Computed values

Within SevenNet-0 (machine-learned potential), Se_i^{0} in Be2SSe4Zn3 (I-4m2) (50-atom cell, from the pure elements) is found to have a defect formation energy of 2.0 eV.

A neutral vanadium-on-Al antisite in AlC2V3 (P63/mmc) (48-atom cell, from the pure elements) was studied in DFT (PBEsol), where its defect formation energy equals 1.3 eV.

Within BLYP+D3, Br_Te^{0} in Br2Sr2Te (R-3m) (35-atom cell, from the pure elements) (remark: doubtful: it includes the strain energy of another functional's geometry) is found to have a defect formation energy of 0.8 eV.

V_Se^{0} (next to 3 Cd and 3 Pb) in CdPb2Se4Sn (R-3m) (32-atom cell, from the pure elements) was studied in SevenNet-l3i5 (machine-learned potential), where its defect formation energy equals 1.8 eV.

Within SOGGA11, Ga_Pd^{0} in BaGa6Pd (P4/mmm) (32-atom cell, from the pure elements) (remark: doubtful: it includes the strain energy of another functional's geometry) is found to have a defect formation energy of 1.3 eV.

Within MACE-MPA-0 (machine-learned potential), Ti_Ni^{0} in NiSi4Ti (C2/m) (36-atom cell, from the pure elements) is found to have a defect formation energy of 1.7 eV.

Within SOGGA, V_O^{0} (next to 1 Ir) in In2IrO6 (Pnnm) (36-atom cell, from the pure elements) (remark: doubtful: it includes the strain energy of another functional's geometry) is found to have a defect formation energy of 2.0 eV.

Within optB88-vdW, V_Zr^{0} in N8TaY3Zr3 (R-3m) (30-atom cell, from the pure elements) (remark: doubtful: it includes the strain energy of another functional's geometry) is found to have a defect formation energy of 7.0 eV.

Within r2SCAN meta-GGA, Cu_i^{0} in Cu2Mg4Ni (R-3m) (28-atom cell, from the pure elements) is found to have a defect formation energy of -0.2 eV.

Within r2SCAN meta-GGA, a neutral Ag vacancy (6-fold site) in Ti3Ag3S8 (R-3m) (28-atom cell, from the pure elements) is found to have a defect formation energy of 0.7 eV.

A neutral Hg interstitial in Cu2HgSiSe4 (I-42m) (32-atom cell, from the pure elements) was studied in N12 (remark: doubtful: it includes the strain energy of another functional's geometry), where its defect formation energy equals 2.4 eV.

Within DFT (PBEsol), Vac_Mg^{0} (site 3 of 3) in FeMg6O8V (P4/mmm) (32-atom cell, from the pure elements) is found to have a defect formation energy of 2.1 eV.